First-principles data

With revPBE, we obtain for BiCu2Sb (#187) (-2% biaxial strain in the (0001) plane) a density of states within about 0.4 eV of the Fermi energy of 0.416 states/eV per atom.
Calculations on the point defect V_N[0] (next to 2 Mo and 4 W) in MoWN2 (#26) (32-atom simulation cell) with r2SCAN yield a density of states within about 0.4 eV of the Fermi energy of 0.372 states/eV per atom.
Calculations on the point defect As_Ge in GeCSi6 (#146) (substituted fraction x = 1/4) with PBE (remark: doubtful) yield a density of states within about 0.4 eV of the Fermi energy of 0.211 states/eV per atom.
With r2SCAN, we obtain for Ta substituting for Ti in rock-salt TiC (Fm-3m) (1 in 16) a density of states within about 0.4 eV of the Fermi energy of 0.149 states/eV per atom.
Calculations on C15 Ni2Zr with PBEsol yield a density of states within about 0.4 eV of the Fermi energy of 1.052 states/eV per atom.
With SCAN, we obtain for RuTiSr2O6 (#87) a density of states within about 0.4 eV of the Fermi energy of 0.197 states/eV per atom, a spin polarization P close to the Fermi level of -96.41 % and a largest on-site spin moment of 1.414 Bohr magnetons.
With PBEsol, we obtain for Mo6WC7 (#187) a density of states within about 0.4 eV of the Fermi energy of 0.214 states/eV per atom.
With MS2, we obtain for the point defect Re_Mo in MoWGeSi3 (#99) (substituted fraction x = 1/4) a density of states within about 0.4 eV of the Fermi energy of 0.155 states/eV per atom.
With PBE, we obtain for the point defect Mg_Ti in TiHfSi4 (#22) (substituted fraction x = 1/6) a density of states within about 0.4 eV of the Fermi energy of 0.364 states/eV per atom.
With r2SCAN, we obtain for the point defect V_N[0] (next to 6 Mo) in Mo3WN4 (#164) (32-atom simulation cell) a density of states within about 0.4 eV of the Fermi energy of 0.379 states/eV per atom.
Calculations on C substituting for As in Nb2AsP (Imm2) (1 in 9) with PBE yield a density of states within about 0.4 eV of the Fermi energy of 0.321 states/eV per atom.
With r2SCAN, we obtain for a 2D slab of Sn3NbS8 (remark: doubtful) a density of states within about 0.4 eV of the Fermi energy of 0.265 states/eV per atom.
With r2SCAN, we obtain for the point defect In_Cd (12-fold site) in Cd13K (#226) (substituted fraction x = 1/26) (remark: doubtful: the k-mesh, or the interpolation on it, may be too coarse) a density of states within about 0.4 eV of the Fermi energy of 0.199 states/eV per atom.
With r2SCAN, we obtain for the point defect V_In[0] (2-fold site) in In9Co2K (#191) (24-atom simulation cell) a density of states within about 0.4 eV of the Fermi energy of 0.512 states/eV per atom.
With optB88-vdW, we obtain for ZrMoN2 (P3m1) a density of states within about 0.4 eV of the Fermi energy of 0.522 states/eV per atom.
With PBE, we obtain for TiNbLi2 (P4/mmm) a density of states within about 0.4 eV of the Fermi energy of 0.803 states/eV per atom and a highest zone-center phonon frequency of the computed cell of 485.6 cm-1.
Calculations on B1 vanadium carbide with LDA yield a density of states within about 0.4 eV of the Fermi energy of 0.537 states/eV per atom.
Calculations on Al substituting for Ge in GeSi7 (R3) (1 in 4) with GFN1-xTB (tight binding) yield a density of states within about 0.4 eV of the Fermi energy of 0.291 states/eV per atom.
Calculations on Al3InC3 (#187) with LDA yield a density of states within about 0.4 eV of the Fermi energy of 0.254 states/eV per atom.
Calculations on covellite copper(II) sulfide (#194) with r2SCAN yield a density of states within about 0.4 eV of the Fermi energy of 0.320 states/eV per atom.
With PBEsol, we obtain for the point defect O_N (site 3 of 4) in NbHf2CN2 (#25) (12.5% O-doped) (remark: doubtful: the average over energy may be far from the value at the Fermi level itself, and can even change the other way) a density of states within about 0.4 eV of the Fermi energy of 0.303 states/eV per atom.
Calculations on the point defect Nb_Ti in Ti2CSn MAX phase (+1.6% biaxial strain in the (0001) plane (indexed on the ordered cell), 1 in 16) with optB88-vdW yield a density of states within about 0.4 eV of the Fermi energy of 0.529 states/eV per atom.
Calculations on a neutral Si vacancy (site 5 of 7) in Si7C (C2/m) (32-atom cell) with GFN1-xTB (tight binding) yield a density of states within about 0.4 eV of the Fermi energy of 0.238 states/eV per atom.
With PBE, we obtain for a neutral Ni-on-B antisite in Ni2B (I4/mcm) (24-atom cell) a density of states within about 0.4 eV of the Fermi energy of 0.772 states/eV per atom.